Simulation summary

* Cs3ScU2Te6 (C2/m): r²SCAN+rVV10 mean electron mass 0.45 m_e